DFT results

free-standing (112) slab of tetragonal (P42/nmc) Hf0.5Zr0.5O2 with 8 cation layers, indices defined for lattice constants 3.6, 3.6, 5.2 Å, hafnium and zirconium occupying alternate planes, double-sided adsorption with 3 HCl per side in a 37 Å² cell | r²SCAN+rVV10 (remark: not checked against measurements; it may have no barrier to the lower form; sensitive to the arrangement of H; only metastable) | mean cation Bader charge in cation layer 7 (counted from the face with the higher vacuum level): 2.66 e | mean cation Bader charge in cation layer 8 (counted from the face with the higher vacuum level): 2.63 e